Relaxed structures from a DFT study of interstitial C near the interface of nitrided SiO2 on 4H-SiC(11-20)

They can include metastable forms and reference structures, such as a clean host or a free molecule. Learned potentials proposed many of the starting structures, and made any amorphous part.

A periodic cell (C69H4N12O60Si107), relaxed in r2SCAN:
252
Lattice="10.6618 0 0 0 10.0772 0 0.2082 1.0451 27.3764" pbc="T T T"
Si 2.647 0.238 0.63
C 2.715 2.189 0.581
Si 0.94 2.927 0.649
Si 8.019 0.43 0.727
Si 9.948 5.435 0.676
Si 6.23 7.83 0.712
C 6.313 9.706 0.689
Si 6.253 2.887 0.77
Si 4.594 5.332 0.796
Si 0.96 7.899 0.788
N 7.844 2.182 0.901
N 6.21 4.638 0.906
N 0.871 4.69 0.858
N 4.64 7.082 0.916
N 10.026 7.19 0.89
N 1.019 9.661 0.866
C 0.034 2.169 2.141
C 8.934 4.706 2.123
C 3.622 9.7 2.147
Si 0.076 0.282 2.182
Si 5.382 0.291 2.197
C 5.345 2.176 2.24
Si 3.582 2.787 2.213
Si 8.903 2.813 2.173
C 3.582 4.683 2.233
Si 1.817 5.314 2.211
Si 7.166 5.317 2.206
C 1.881 7.194 2.236
C 7.214 7.204 2.173
Si 3.655 7.794 2.219
Si 8.988 7.838 2.186
C 8.964 9.738 2.165
Si 2.72 0.254 3.725
Si 8.069 0.281 3.74
C 2.69 2.154 3.735
Si 0.913 2.788 3.731
Si 9.819 5.316 3.73
Si 6.302 7.831 3.743
C 6.287 9.723 3.732
C 8.059 2.185 3.751
Si 6.267 2.797 3.763
C 0.932 4.68 3.755
C 6.281 4.692 3.766
Si 4.492 5.31 3.774
C 4.52 7.21 3.778
C 9.833 7.217 3.755
Si 0.959 7.829 3.767
C 0.938 9.723 3.751
Si 0.056 0.271 5.292
Si 5.391 0.269 5.277
C 0.044 2.164 5.282
C 5.376 2.164 5.291
Si 3.595 2.782 5.284
Si 8.933 2.792 5.293
C 3.599 4.672 5.3
C 8.934 4.681 5.278
Si 1.822 5.304 5.295
Si 7.159 5.312 5.298
C 1.839 7.202 5.3
C 7.173 7.207 5.288
Si 3.618 7.828 5.302
Si 8.947 7.83 5.292
C 3.611 9.716 5.277
C 8.942 9.719 5.285
Si 2.716 0.266 6.825
Si 8.049 0.269 6.825
C 2.709 2.16 6.828
C 8.041 2.164 6.832
Si 0.933 2.784 6.826
Si 6.263 2.787 6.829
C 0.934 4.672 6.832
C 6.267 4.676 6.834
Si 4.49 5.304 6.836
Si 9.823 5.307 6.824
C 4.498 7.2 6.84
C 9.83 7.201 6.83
Si 0.945 7.824 6.833
Si 6.275 7.826 6.824
C 0.941 9.713 6.837
C 6.271 9.714 6.819
C 5.372 2.16 8.361
C 10.705 2.156 8.366
Si 3.595 2.782 8.373
Si 8.928 2.781 8.374
C 3.598 4.671 8.371
C 8.93 4.67 8.364
Si 1.821 5.301 8.369
Si 7.155 5.305 8.368
C 1.831 7.196 8.365
C 7.162 7.198 8.358
Si 3.607 7.822 8.376
Si 8.939 7.82 8.365
C 3.602 9.711 8.369
C 8.936 9.71 8.367
Si 5.379 10.343 8.357
Si 10.712 10.34 8.38
C 2.701 2.154 9.919
C 8.033 2.155 9.915
Si 0.921 2.773 9.912
Si 6.255 2.782 9.899
C 0.927 4.662 9.905
C 6.262 4.671 9.905
Si 4.488 5.301 9.907
Si 9.813 5.294 9.906
C 4.499 7.197 9.915
C 9.829 7.19 9.898
Si 0.945 7.814 9.902
Si 6.276 7.82 9.895
C 0.936 9.704 9.932
C 6.268 9.708 9.888
Si 2.713 10.335 9.917
Si 8.046 10.338 9.907
C 10.692 2.144 11.45
C 5.37 2.164 11.43
C 3.606 4.673 11.443
Si 1.82 5.283 11.438
Si 7.138 5.301 11.445
C 1.836 7.19 11.425
C 7.164 7.198 11.426
Si 8.952 7.815 11.435
Si 5.386 10.339 11.421
Si 3.58 2.781 11.462
Si 8.908 2.762 11.469
C 8.911 4.656 11.45
Si 3.618 7.815 11.46
C 3.599 9.711 11.464
C 8.927 9.706 11.45
Si 10.704 10.324 11.486
C 8.006 2.137 13.047
C 2.652 2.156 13.042
Si 0.876 2.732 13.02
Si 6.237 2.781 12.989
C 0.915 4.637 12.984
C 6.25 4.671 13.022
Si 4.466 5.302 13.007
Si 9.828 5.295 12.963
C 4.538 7.185 13.031
C 9.872 7.183 12.967
Si 0.979 7.8 12.982
Si 6.304 7.81 12.986
C 6.279 9.705 12.96
Si 2.688 10.348 13.012
Si 8.056 10.31 13.019
C 0.934 9.689 13.09
N 1.993 7.114 14.248
N 10.561 2.012 14.338
N 5.211 2.147 14.269
N 3.476 4.633 14.321
N 7.307 7.147 14.285
Si 1.864 5.379 14.42
Si 8.919 7.825 14.449
N 8.992 9.589 14.361
Si 5.326 10.458 14.379
Si 8.975 2.774 14.544
Si 3.626 2.88 14.472
C 8.977 4.676 14.544
Si 7.22 5.388 14.473
Si 3.567 7.83 14.495
C 3.627 9.695 14.489
Si 10.583 10.335 14.583
H 3.121 10.055 15.395
O 6.298 10.07 15.598
O 0.898 5.158 15.738
H 8.391 2.281 15.811
O 6.426 4.939 15.81
O 9.624 7.111 15.759
Si 9.956 5.497 15.915
O 4.132 7.322 15.933
O 3.109 2.513 15.989
O 0.413 9.89 16.105
O 4.11 4.662 17.135
Si 5.694 5.035 17.23
Si 6.337 9.972 17.18
Si 3.292 3.297 17.414
O 9.489 5.014 17.387
Si 4.578 7.574 17.464
O 7.7 9.253 17.597
O 5.065 9.104 17.668
Si 0.479 9.917 17.745
O 6.386 1.377 17.77
O 5.788 6.545 17.785
O 1.853 3.531 18.081
O 0.355 1.38 18.189
O 6.366 3.969 18.235
O 1.887 9.358 18.315
O 4.183 2.468 18.495
O 3.376 7.282 18.503
O 10.011 9.071 18.564
Si 5.792 2.533 18.699
Si 0.904 2.628 19.035
Si 9.803 4.974 18.969
Si 8.459 9.201 19.015
O 0.349 6.012 19.298
O 10.267 3.498 19.438
Si 2.668 8.429 19.395
O 7.794 7.962 19.821
O 8.534 5.431 19.872
O 8.223 10.53 19.921
O 3.845 9.233 20.146
O 6.266 2.29 20.207
O 1.78 2.172 20.313
O 1.705 7.813 20.548
Si 0.549 6.713 20.747
Si 8.328 6.776 20.773
Si 7.154 1.144 20.929
O 9.791 7.34 21.233
O 6.106 10.081 21.41
Si 4.521 9.751 21.512
O 3.754 1.056 21.834
Si 2.357 1.851 21.772
O 0.846 5.585 21.878
O 7.376 6.454 22.033
O 7.98 1.878 22.108
O 1.212 0.965 22.52
O 9.432 4.128 22.638
O 4.336 8.617 22.643
O 2.645 3.182 22.657
O 6.818 4.064 23.03
Si 8.18 3.167 23.065
Si 10.624 5.107 23.154
Si 6.748 5.668 23.328
O 5.251 6.269 23.619
O 2.473 6.742 23.746
Si 5.012 7.876 23.906
O 10.057 6.394 23.966
O 6.527 8.38 24.053
Si 1.156 10.798 24.117
Si 2.23 3.401 24.206
O 0.926 4.347 24.198
O 8.569 2.588 24.533
O 2.123 9.591 24.523
O 10.303 10.573 24.565
O 7.652 5.796 24.681
C 2.09 6.564 24.794
O 1.737 2.022 24.879
O 7.833 10.196 24.999
O 3.461 3.911 25.109
Si 8.954 6.69 25.126
Si 8.998 1.187 25.21
Si 7.631 8.612 25.207
O 4.223 8.335 25.269
Si 3.005 9.249 25.838
Si 4.004 4.066 26.625
O 9.515 6.187 26.577
O 7.025 8.317 26.684
O 3.473 10.597 26.658
O 9.191 1.327 26.798
O 5.559 3.53 26.815
H 0.411 3.659 26.788
O 1.982 8.478 26.834
O 4.109 5.689 26.862
H 5.979 11.093 27.174

A periodic cell (C69H4N12O60Si107, charge +1, net moment 1 μB), relaxed in r2SCAN:
252
Lattice="10.6618 0 0 0 10.0772 0 0.2082 1.0451 27.3764" pbc="T T T"
C 2.733 2.14 0.54
Si 2.634 0.171 0.589
Si 0.954 2.885 0.633
Si 9.953 5.385 0.736
Si 6.233 7.832 0.721
C 6.305 9.703 0.706
Si 8.009 0.423 0.756
Si 6.274 2.868 0.797
Si 4.604 5.3 0.781
Si 0.929 7.845 0.785
N 1 9.61 0.846
N 7.859 2.172 0.923
N 6.229 4.622 0.9
N 0.876 4.65 0.852
N 4.656 7.056 0.877
N 9.997 7.139 0.895
C 0.048 2.136 2.131
C 3.62 9.669 2.119
Si 0.079 0.247 2.176
Si 5.374 0.275 2.208
C 5.351 2.157 2.248
Si 3.587 2.754 2.198
Si 8.919 2.785 2.195
C 3.591 4.654 2.215
C 8.938 4.674 2.151
Si 1.827 5.281 2.208
Si 7.169 5.293 2.215
C 1.883 7.162 2.217
C 7.215 7.18 2.159
Si 3.659 7.765 2.196
Si 8.982 7.81 2.196
C 8.965 9.71 2.163
Si 2.722 0.228 3.711
Si 8.071 0.257 3.747
C 2.699 2.128 3.721
Si 0.924 2.761 3.727
C 0.941 4.654 3.749
Si 9.829 5.292 3.748
Si 6.299 7.81 3.741
C 0.942 9.695 3.74
C 6.287 9.701 3.73
C 8.067 2.158 3.758
Si 6.274 2.776 3.772
C 6.287 4.67 3.765
Si 4.497 5.283 3.767
C 4.52 7.184 3.756
C 9.839 7.193 3.753
Si 0.966 7.804 3.761
Si 0.064 0.248 5.287
Si 5.395 0.248 5.279
C 0.054 2.142 5.276
C 5.384 2.143 5.292
Si 3.603 2.76 5.278
Si 8.942 2.77 5.299
C 3.607 4.649 5.291
C 8.942 4.659 5.283
Si 1.831 5.281 5.292
Si 7.167 5.292 5.3
C 1.846 7.179 5.29
C 7.178 7.186 5.277
Si 3.623 7.806 5.29
Si 8.954 7.81 5.293
C 3.616 9.694 5.262
C 8.948 9.697 5.281
C 2.719 2.141 6.819
C 8.05 2.145 6.832
Si 0.942 2.765 6.822
Si 6.272 2.769 6.831
C 0.944 4.653 6.826
C 6.276 4.658 6.83
Si 4.498 5.285 6.831
Si 9.832 5.289 6.827
C 4.506 7.181 6.826
C 9.838 7.182 6.824
Si 0.953 7.805 6.827
Si 6.282 7.808 6.819
C 0.949 9.693 6.827
C 6.279 9.696 6.814
Si 2.724 10.325 6.817
Si 8.056 10.328 6.825
C 7.172 7.182 8.349
C 5.381 2.144 8.358
C 10.715 2.14 8.36
Si 3.605 2.766 8.369
Si 8.937 2.766 8.375
C 3.608 4.655 8.364
C 8.94 4.654 8.363
Si 1.831 5.285 8.366
Si 7.165 5.29 8.367
C 1.841 7.18 8.356
Si 3.616 7.807 8.367
Si 8.948 7.806 8.362
C 3.611 9.696 8.359
C 8.945 9.694 8.361
Si 5.389 10.328 8.354
Si 10.722 10.324 8.375
C 2.712 2.142 9.913
C 8.044 2.142 9.913
Si 0.932 2.76 9.908
Si 6.266 2.77 9.896
C 0.939 4.649 9.9
C 6.273 4.659 9.901
Si 4.498 5.288 9.902
Si 9.823 5.282 9.906
C 4.51 7.184 9.903
C 9.84 7.177 9.892
Si 0.957 7.801 9.896
Si 6.287 7.808 9.889
C 0.948 9.691 9.923
C 6.279 9.695 9.882
Si 2.724 10.323 9.911
Si 8.057 10.326 9.904
C 10.704 2.135 11.443
C 5.381 2.154 11.425
C 8.924 4.647 11.449
C 3.618 4.662 11.437
Si 1.832 5.273 11.435
Si 7.149 5.292 11.443
C 1.849 7.18 11.417
C 7.178 7.188 11.418
Si 3.63 7.805 11.45
Si 8.965 7.806 11.43
C 8.941 9.697 11.443
Si 5.398 10.33 11.416
Si 3.592 2.771 11.46
Si 8.919 2.753 11.467
C 3.611 9.702 11.456
Si 10.718 10.315 11.478
C 2.665 2.149 13.04
C 8.018 2.132 13.043
Si 0.889 2.727 13.014
Si 6.249 2.777 12.984
C 0.929 4.631 12.98
C 6.263 4.667 13.019
Si 4.478 5.295 13.001
Si 9.842 5.289 12.961
C 4.552 7.177 13.012
C 9.887 7.176 12.96
Si 0.994 7.794 12.977
Si 6.317 7.803 12.978
C 6.292 9.698 12.954
Si 2.705 10.342 13.008
Si 8.068 10.305 13.013
C 0.95 9.682 13.077
N 2.012 7.111 14.243
N 10.573 2.009 14.327
N 5.221 2.148 14.26
N 3.488 4.631 14.316
N 7.319 7.142 14.279
N 9.007 9.585 14.348
Si 1.877 5.376 14.418
Si 8.932 7.823 14.44
Si 5.345 10.462 14.374
Si 8.989 2.771 14.541
Si 3.64 2.878 14.472
C 8.995 4.674 14.546
Si 7.238 5.382 14.469
Si 3.59 7.824 14.477
C 3.649 9.689 14.485
Si 10.596 10.334 14.561
H 3.139 10.044 15.391
O 6.348 10.124 15.585
O 0.908 5.162 15.737
H 8.41 2.276 15.81
O 6.468 4.918 15.814
O 9.639 7.119 15.752
Si 9.967 5.507 15.917
O 4.197 7.303 15.891
O 3.136 2.52 15.998
O 0.436 9.891 16.075
O 4.156 4.675 17.128
Si 5.74 5.035 17.233
Si 6.382 10.007 17.164
Si 3.322 3.323 17.412
O 9.497 5.066 17.407
Si 4.639 7.573 17.416
O 5.13 9.099 17.617
O 7.767 9.334 17.59
Si 0.525 9.966 17.704
O 6.389 1.393 17.799
O 5.843 6.551 17.773
O 0.393 1.438 18.114
O 1.883 3.591 18.071
O 6.398 3.983 18.265
O 1.942 9.41 18.253
O 3.413 7.302 18.436
O 4.196 2.503 18.519
O 10.076 9.148 18.575
Si 5.804 2.554 18.725
Si 0.925 2.669 18.991
Si 9.835 5.013 18.981
Si 8.523 9.286 19.006
O 0.403 6.031 19.302
Si 2.731 8.471 19.309
O 10.288 3.527 19.423
O 7.895 8.025 19.799
O 8.598 5.483 19.941
O 3.93 9.284 20.021
O 8.257 10.586 19.955
O 6.272 2.308 20.242
O 1.791 2.18 20.265
O 1.794 7.867 20.492
Si 0.656 6.759 20.725
Si 8.438 6.875 20.773
Si 7.168 1.169 20.959
O 9.911 7.385 21.246
Si 4.533 9.757 21.427
O 6.125 10.087 21.435
Si 2.373 1.856 21.714
O 3.748 1.032 21.786
O 1.019 5.663 21.877
O 7.489 6.707 22.078
O 7.968 1.902 22.175
O 1.2 1.028 22.484
O 9.748 3.908 22.52
O 4.222 8.584 22.502
O 2.748 3.184 22.578
O 7.05 4.278 22.867
Si 8.315 3.257 22.984
Si 0.198 4.969 23.082
Si 6.803 5.826 23.257
O 5.275 6.346 23.505
O 9.652 8.657 23.747
Si 4.838 7.895 23.81
O 10.032 6.018 23.974
O 6.244 8.655 24.091
Si 1.069 10.92 24.079
Si 2.443 3.393 24.151
O 1.241 4.456 24.191
O 10.18 10.993 24.48
O 8.519 2.936 24.579
C 8.947 8.268 24.609
O 1.8 9.574 24.553
O 7.538 6.033 24.724
O 1.864 2.04 24.816
O 7.562 10.661 24.967
O 3.697 3.823 25.05
Si 9.046 6.394 25.147
O 3.907 8.186 25.105
Si 8.887 1.503 25.216
Si 7.299 9.106 25.171
Si 2.785 9.16 25.77
Si 4.072 4.016 26.611
O 9.476 6.085 26.642
O 7.078 8.47 26.62
O 3.376 10.457 26.61
O 9.144 1.363 26.789
O 5.62 3.489 26.834
H 0.416 3.626 26.772
O 4.134 5.642 26.844
O 1.845 8.344 26.798
H 5.967 11.104 27.199

A periodic cell (C69H4N12O60Si107, charge +1, net moment 1 μB), relaxed in r2SCAN:
252
Lattice="10.6618 0 0 0 10.0772 0 0.2082 1.0451 27.3764" pbc="T T T"
Si 2.625 0.162 0.599
C 2.722 2.123 0.56
Si 0.948 2.858 0.645
Si 8.008 0.401 0.726
Si 9.947 5.335 0.746
Si 6.198 7.819 0.733
C 6.296 9.687 0.704
Si 6.262 2.846 0.79
Si 4.589 5.279 0.786
Si 0.936 7.815 0.783
N 0.994 9.584 0.847
N 7.851 2.147 0.912
N 0.875 4.621 0.862
N 6.216 4.602 0.898
N 4.632 7.035 0.894
N 10.007 7.087 0.909
C 0.037 2.112 2.137
C 3.612 9.651 2.124
C 8.958 9.685 2.143
Si 0.072 0.223 2.175
Si 5.368 0.259 2.209
C 5.344 2.14 2.248
Si 3.579 2.737 2.208
Si 8.907 2.759 2.195
C 3.583 4.635 2.223
C 8.925 4.647 2.161
Si 1.82 5.259 2.217
Si 7.158 5.27 2.215
C 1.873 7.14 2.227
C 7.205 7.159 2.151
Si 3.643 7.747 2.209
Si 8.978 7.781 2.19
Si 2.713 0.211 3.716
Si 8.063 0.236 3.738
C 2.69 2.11 3.728
Si 0.914 2.741 3.732
Si 6.291 7.791 3.742
C 0.933 9.676 3.742
C 6.279 9.682 3.729
C 8.057 2.136 3.758
Si 6.265 2.758 3.773
C 0.931 4.635 3.756
C 6.279 4.652 3.767
Si 4.489 5.266 3.772
Si 9.819 5.272 3.752
C 4.512 7.167 3.764
C 9.827 7.174 3.756
Si 0.955 7.785 3.765
Si 0.055 0.232 5.289
Si 5.388 0.233 5.279
C 0.044 2.125 5.28
C 5.375 2.127 5.293
Si 3.594 2.744 5.283
Si 8.933 2.752 5.3
C 3.599 4.634 5.296
C 8.933 4.642 5.287
Si 1.822 5.265 5.296
Si 7.158 5.276 5.302
C 1.836 7.163 5.294
C 7.17 7.17 5.279
Si 3.614 7.79 5.296
Si 8.944 7.794 5.295
C 3.608 9.679 5.265
C 8.939 9.681 5.278
C 2.71 2.128 6.824
C 8.041 2.131 6.834
Si 0.933 2.751 6.825
Si 6.263 2.756 6.832
C 0.935 4.64 6.83
C 6.268 4.645 6.833
Si 4.489 5.272 6.835
Si 9.823 5.274 6.831
C 4.497 7.168 6.831
C 9.83 7.168 6.827
Si 0.944 7.792 6.83
Si 6.273 7.795 6.821
C 0.94 9.68 6.83
C 6.271 9.682 6.815
Si 2.716 10.312 6.82
Si 8.048 10.315 6.824
C 5.373 2.134 8.36
C 10.707 2.129 8.363
Si 3.597 2.756 8.372
Si 8.929 2.755 8.376
C 3.6 4.644 8.368
C 8.932 4.643 8.367
Si 1.823 5.274 8.369
Si 7.157 5.278 8.369
C 1.833 7.169 8.36
C 7.164 7.171 8.351
Si 3.608 7.796 8.371
Si 8.94 7.795 8.364
C 3.603 9.685 8.362
C 8.937 9.683 8.361
Si 5.381 10.317 8.355
Si 10.714 10.313 8.377
C 2.705 2.133 9.917
C 8.036 2.134 9.915
Si 0.924 2.752 9.91
Si 6.258 2.762 9.898
C 0.931 4.641 9.903
C 6.266 4.65 9.903
Si 4.49 5.28 9.905
Si 9.816 5.273 9.909
C 4.503 7.176 9.908
C 9.832 7.168 9.894
Si 0.949 7.793 9.899
Si 6.28 7.8 9.891
C 0.94 9.682 9.926
C 6.271 9.687 9.883
Si 2.716 10.315 9.914
Si 8.049 10.317 9.905
C 5.374 2.148 11.427
C 10.697 2.129 11.445
C 3.611 4.657 11.441
Si 1.825 5.268 11.437
Si 7.143 5.286 11.444
C 1.842 7.174 11.421
C 7.17 7.183 11.42
Si 8.958 7.8 11.431
C 8.933 9.691 11.444
Si 5.391 10.324 11.417
Si 8.912 2.747 11.469
Si 3.584 2.765 11.462
C 8.916 4.641 11.453
Si 3.623 7.8 11.455
C 3.604 9.696 11.459
Si 10.711 10.309 11.48
C 2.658 2.147 13.043
C 8.011 2.129 13.046
Si 0.882 2.725 13.016
Si 6.242 2.774 12.985
C 0.922 4.628 12.983
C 6.257 4.663 13.021
Si 4.472 5.292 13.004
Si 9.835 5.285 12.966
C 4.545 7.174 13.02
C 9.88 7.173 12.962
Si 0.988 7.791 12.98
Si 6.311 7.8 12.98
C 6.285 9.695 12.955
Si 2.698 10.339 13.01
Si 8.061 10.302 13.014
C 0.943 9.679 13.081
N 2.005 7.109 14.246
N 10.566 2.01 14.328
N 5.214 2.147 14.261
N 3.482 4.63 14.318
N 7.315 7.143 14.279
N 9.001 9.584 14.349
Si 1.871 5.374 14.419
Si 8.927 7.823 14.441
Si 5.338 10.461 14.373
Si 8.982 2.77 14.544
Si 3.633 2.877 14.473
Si 7.232 5.384 14.469
Si 3.581 7.825 14.485
C 3.642 9.69 14.487
C 8.988 4.673 14.555
Si 10.588 10.336 14.563
H 3.132 10.047 15.393
O 6.344 10.126 15.583
O 0.904 5.161 15.738
H 8.403 2.272 15.812
O 6.449 4.936 15.811
O 9.635 7.121 15.753
Si 9.966 5.511 15.924
O 4.173 7.324 15.914
O 3.134 2.527 16.003
O 0.426 9.911 16.082
O 4.143 4.696 17.131
Si 5.727 5.06 17.231
Si 6.386 10.028 17.162
Si 3.319 3.337 17.412
O 9.515 5.084 17.424
Si 4.633 7.603 17.433
O 5.135 9.126 17.63
O 7.774 9.359 17.586
Si 0.518 9.994 17.709
O 6.395 1.421 17.784
O 5.834 6.573 17.776
O 0.368 1.464 18.13
O 1.88 3.603 18.071
O 1.945 9.456 18.247
O 6.395 4.011 18.258
O 4.199 2.521 18.516
O 3.421 7.353 18.476
O 10.078 9.16 18.579
Si 5.808 2.579 18.713
Si 0.925 2.689 19.002
Si 9.852 5.05 19
Si 8.524 9.306 19.004
O 0.408 6.081 19.327
Si 2.732 8.539 19.323
O 10.308 3.567 19.454
O 7.878 8.052 19.798
O 8.268 10.613 19.945
O 8.609 5.519 19.95
O 3.916 9.376 20.034
O 6.286 2.343 20.227
O 1.806 2.194 20.264
O 1.779 7.949 20.501
Si 0.645 6.838 20.738
Si 8.428 6.91 20.779
Si 7.19 1.215 20.947
O 9.891 7.454 21.256
Si 4.545 9.831 21.436
O 6.141 10.145 21.443
Si 2.366 1.881 21.725
O 3.775 1.112 21.821
O 1.014 5.767 21.913
O 8.013 1.963 22.138
O 7.475 6.713 22.074
O 1.215 0.993 22.455
O 4.25 8.638 22.495
O 2.641 3.218 22.61
O 9.707 4.055 22.578
O 7.002 4.283 22.854
Si 8.301 3.31 22.981
Si 10.83 5.116 23.122
Si 6.78 5.835 23.25
O 5.248 6.353 23.491
Si 4.863 7.919 23.787
O 10.025 6.23 23.983
O 6.333 8.577 24.027
Si 1 10.919 24.044
Si 2.329 3.432 24.182
O 1.196 4.573 24.235
O 10.072 10.94 24.309
O 8.497 2.937 24.566
O 1.791 9.621 24.564
O 7.53 5.993 24.714
O 1.667 2.099 24.811
O 7.5 10.656 24.926
O 3.613 3.781 25.078
O 3.95 8.263 25.084
Si 8.846 1.478 25.154
Si 9.008 6.372 25.199
Si 7.282 9.098 25.167
C 9.037 8.292 25.251
O 10.034 8.813 25.61
Si 2.796 9.196 25.762
Si 4.043 3.994 26.622
O 6.948 8.458 26.598
O 3.375 10.5 26.596
O 9.118 1.336 26.731
O 9.468 5.951 26.667
O 5.596 3.471 26.83
H 0.414 3.597 26.783
O 4.115 5.623 26.847
O 1.906 8.347 26.81
H 5.948 11.083 27.201
